Simulation summary

formula  symmetry  case  functional  remark  result
bare (0001) face of beta-Si3N4  -  F atom (bonded to Si of the surface; F-surface Si 1.61 Å) of reacted CF4 (split into CF2 (on N) and 2 × F (on Si)), θ = 0.67 nm⁻²  r²SCAN ΔSCF on r²SCAN+rVV10 geometries  not checked against measurements; the surface is metastable, as it has a lower form; other products may be lower  F 1s core-electron binding energy shift (ΔCEBE) relative to F bound to C in an isolated CF4 molecule -3.76 eV; initial-state term of ΔEB(F 1s) relative to F attached to C in CF4 gas -1.44 eV; screening contribution to the F 1s binding energy shift with respect to F bound to C in gaseous CF4 -2.32 eV
bare (010) face of beta-Ga2O3  -  F atom (bonded to Ga of the surface) of reacted WF6 (split into F5W (on Ga and O) and F (on Ga)), θ = 0.73 nm⁻²  r²SCAN ΔSCF on r²SCAN+rVV10 geometries  not checked against measurements; the surface is metastable, as it has a lower form; other products may be lower  F 1s core-electron binding energy shift (ΔCEBE) relative to F bound to W in an isolated WF6 molecule -4.26 eV; initial-state term of ΔEB(F 1s) relative to F attached to W in WF6 gas -3.45 eV; screening contribution to the F 1s binding energy shift with respect to F bound to W in gaseous WF6 -0.81 eV
adsorbate-free Cu(111)  -  F atom (bonded to Ta; F-Ta 1.88 Å; one of 4 alike) of intact adsorbed TaF5, θ = 1.14 nm⁻²  RPBE ΔSCF on r²SCAN+rVV10 geometries  not checked against measurements  ΔEB(F 1s) + Φ(adsorbate-free surface), relative to the average over 5 F bonded to Ta in gaseous TaF5 -3.50 eV
bare Al(111)  -  F atom (bonded to 2 Al of the surface; one of 2 alike) of reacted ClF3 (split into Cl (on Al) and 3 × F (on Al)), coverage 0.91 per nm²  RPBE ΔSCF on r²SCAN+rVV10 geometries  not checked against measurements; other products may be lower  ΔEB(F 1s) + Φ(adsorbate-free surface), relative to the average over 3 F bonded to Cl in gaseous ClF3 -3.56 eV
bare AlN(10-10)  -  F atom (bonded to C, and to Al of the surface) of intact adsorbed octafluorocyclobutane, coverage 1.08 per nm²  PBEsol ΔSCF on r²SCAN+rVV10 geometries  not checked against measurements; less sure, as electrons probably drifted into a level that the hole pulls down  F 1s core-electron binding energy shift (ΔCEBE) relative to F bound to C in an isolated C4F8 molecule -0.45 eV
hydroxylated alpha-phase Al2O3 (0001) with 15.3 × 10¹⁴ bridging OH groups per cm²  -  F atom (in F4W; bonded to W; one of 4 alike) of the adsorbed product of the step O-H* + O-WF5* → (O)2WF4* + HF (earlier: WF6 binds at O-H and loses F as HF), θ = 0.73 nm⁻²  r²SCAN ΔSCF on r²SCAN+rVV10 geometries  not checked against measurements; the product may have lower forms  F 1s core-electron binding energy shift (ΔCEBE) relative to F bound to W in an isolated WF6 molecule -4.55 eV; initial-state term of ΔEB(F 1s) relative to F attached to W in WF6 gas -3.36 eV; screening contribution to the F 1s binding energy shift with respect to F bound to W in gaseous WF6 -1.19 eV
diamond-cubic Ge  #227  indium-fluorine pair (In_Ge–F_i), at the measured lattice, charge 0, atom: F with 1 Ge at 1.85 Å and 1 In at 2.14 Å, part of the defect  PBEsol ΔSCF on r²SCAN geometries  such values missed their lab check, which had only other elements; one k-point can split like atoms by about 0.3 eV  F 1s BE shift referenced to the F_i defect with charge -1 2.69 eV
Si0.5Ge0.5(100)-(2×1):H with one H per dimer atom  -  F atom (bonded to Si of the surface; F-surface Si 1.62 Å; one of 2 alike) of reacted ClF3 (split into Cl (on Si) and 3 × F (on Si)), θ = 0.82 nm⁻²  PBEsol ΔSCF on r²SCAN+rVV10 geometries  not checked against measurements; one random arrangement of the alloy; other products may be lower  F 1s CLS relative to gas-phase ClF3 (F bonded to Cl, averaged over 3 atoms) -3.05 eV
bare Pt(111)  -  F atom (in ClF; bonded to Cl) of reacted ClF3 (split into ClF (on Pt) and 2 × F (on Pt)), coverage 0.94 per nm²  RPBE ΔSCF on r²SCAN+rVV10 geometries  not checked against measurements; other products may be lower  ΔEB(F 1s) + Φ(adsorbate-free surface), relative to the average over 3 F bonded to Cl in gaseous ClF3 -4.36 eV
bare bixbyite Y2O3(111)  -  F atom (in F5Mo; bonded to Mo; F-Mo 1.86 Å) of reacted MoF6 (split into F5Mo (on O and Y) and F (on Y)), coverage 0.52 per nm²  HSE06 ΔSCF on r²SCAN+rVV10 geometries  not checked against measurements; other products may be lower; less sure, as electrons probably drifted into a level that the hole pulls down  F 1s core-electron binding energy shift (ΔCEBE) relative to F bound to Mo in an isolated MoF6 molecule -3.37 eV
bare rutile-phase TiO2 (110) substrate  -  F atom (bonded to 2 Ti of the surface) of reacted MoF6 (split into F4MoO (with O from the slab, on O and Ti) and 2 × F (on Ti)), θ = 0.87 nm⁻²  PBEsol ΔSCF on r²SCAN+rVV10 geometries  not checked against measurements; other products may be lower  F 1s core-electron binding energy shift (ΔCEBE) relative to F bound to Mo in an isolated MoF6 molecule -2.69 eV
amorphous SiO2 with 4.1 Si-CH3 groups/nm²  -  F atom (bonded to Si of the surface) of reacted ClF3 (split into ClF (with no bond to the surface), CH3F (with CH3 from the slab, with no bond to the surface) and F (on Si)), θ = 0.69 nm⁻²  HSE06 ΔSCF on r²SCAN+rVV10 geometries  not checked against measurements; one small patch, and a learned potential made the glass; other products may be lower  F 1s CLS relative to gas-phase ClF3 (F bonded to Cl, averaged over 3 atoms) -0.89 eV
bare monoclinic HfO2(001)  -  F atom (in F4Mo; bonded to Mo, and to 2 Hf of the surface) of reacted MoF6 (split into F4Mo (on Hf and O) and 2 × F (on Hf)), coverage 0.95 per nm²  HSE06 ΔSCF on r²SCAN+rVV10 geometries  not checked against measurements; the surface is metastable, as it has a lower form; other products may be lower  F 1s core-electron binding energy shift (ΔCEBE) relative to F bound to Mo in an isolated MoF6 molecule -1.66 eV
α-quartz GeO2  -  fluorine-yttrium pair (F_O–Y_Ge), charge -2, atom: F with 1 Ge at 1.97 Å, 1 Y at 2.23 Å and 3 O at 2.44 to 2.51 Å, part of the defect  HSE06 ΔSCF on r²SCAN geometries  such values missed their lab check, which had only other elements  F 1s core-level binding energy shift relative to substitutional F on the O site in charge state +1 -4.82 eV
bare bixbyite In2O3(111)  -  F atom (bonded to 3 In of the surface) of reacted ClF3 (split into ClF2 (on In and O) and F (on In)), coverage 0.56 per nm²  r²SCAN ΔSCF on r²SCAN+rVV10 geometries  not checked against measurements; other products may be lower  F 1s CLS relative to gas-phase ClF3 (F bonded to Cl, averaged over 3 atoms) -3.50 eV; F 1s initial-state CLS relative to the F bonded to Cl in the free ClF3 molecule, mean of 3 such atoms -1.91 eV; ΔEFS(F 1s) relative to the mean over 3 F atoms bonded to Cl in gaseous ClF3 -1.59 eV
gaseous boron trifluoride (BF3)  -  F atom (bonded to B; one of 3 alike), single molecule in vacuum  CCSD(T) with a fixed core hole on r²SCAN+rVV10 geometries  -  F 1s core-electron binding energy shift (ΔCEBE) relative to F bound to H in an isolated HF molecule 0.58 eV